1. CoCrFeO4 (space group Imma, No. 74): r2SCAN meta-GGA (remark: not the ground state) electronic DOS in a window of about ±0.4 eV centered on the Fermi energy 0.232 states/eV per atom, electron spin polarization in an energy window around E_F -27.68 %, largest on-site spin moment 3.864 μB
2. Ga5InS4Se2 (space group Cm, No. 8), 2D sheet, thickness 1 layer: HSE06+D3 (remark: doubtful) E_vac − E_CBM 3.63 eV
3. Co2ZnZr3 (space group P4/mmm, No. 123), neutral vacancy on the zinc sublattice, 24-atom cell, chemical potentials of the pure elements: r2SCAN meta-GGA (remark: doubtful: the cells may be in different spin or electronic states, so their differences needn't come from the stated change) E_f -1.28 eV
4. CaIr4Si2 (space group P4_2/mnm, No. 136), neutral iridium-on-calcium antisite, supercell of 28 atoms: r2SCAN meta-GGA average outward displacement of the defect's nearest neighbors -0.033 Å, maximum host-atom displacement 0.292 Å
5. AlAs2Ga5N4 (space group Cm, No. 8), antimony on the nitrogen site (site 2 of 4), 1/12 substitution: SOGGA11 calculated energy gap between occupied and unoccupied states 0.000 eV
6. PdRu3Sc4 (space group P4/mmm, No. 123), copper on the palladium site, 1/4 substitution: SevenNet-0 (machine-learned potential) substitution energy 1.43 eV
7. Ca2PtSi (space group P2_1/m, No. 11): HSE06 hybrid DFT calculated electronic band gap 0.00 eV
8. Ge2N8Si3Sn (space group Pm, No. 6), indium on the germanium site (site 1 of 2), 1/4 substitution: r2SCAN meta-GGA a-axis length 7.968 Å, cell parameter along the b axis 3.070 Å, unit cell dimension c 8.001 Å, average distance from the impurity site to the 4 nearest atoms 2.046 Å, per-atom volume change ΔV/V_0 3.213 %
9. FeAsSe (space group P21/c), (100) surface, 10.7 Å film: HISS E_vac − E_CBM 4.27 eV
10. Al2C2Cr3Ta (space group P3m1, No. 156): r2SCAN+rVV10 electronic DOS in a window of about ±0.4 eV centered on the Fermi energy 0.667 states/eV per atom
11. ordered In0.75Al0.25P (space group R-3m, No. 166): r2SCAN+D4 electronic DOS in a window of about ±0.2 eV centered on the Fermi energy 0.441 states/eV per atom
12. AsBiLa2 (space group R-3m, No. 166), sulfur on the bismuth site, 1/7 substitution: mBEEF (remark: doubtful: it includes the strain energy of another functional's geometry) substitution energy -2.38 eV
13. Ge2IrMo2Ni (space group P-4m2, No. 115): PBEsol+DMFT long-time d-shell moment in the paramagnet (maximum over sites) 0.382 μB, maximum short-time (τ = 0) d-shell moment 1.819 μB, mass enhancement m*/m 1.291
14. AlLa2Mg (space group P4/mmm, No. 123): DFT (PBEsol) V/N 28.1 Å^3/atom
15. B2PSb (space group R3m, No. 160), neutral fluorine interstitial, supercell of 32 atoms: r2SCANh calculated energy gap between occupied and unoccupied states 0.000 eV
16. Cu2Se4SiZn (space group Pmn2_1, No. 31), nickel on the silicon site, 1/4 substitution: HSE06 hybrid DFT (remark: doubtful: it includes the strain energy of another functional's geometry) substitution energy 1.79 eV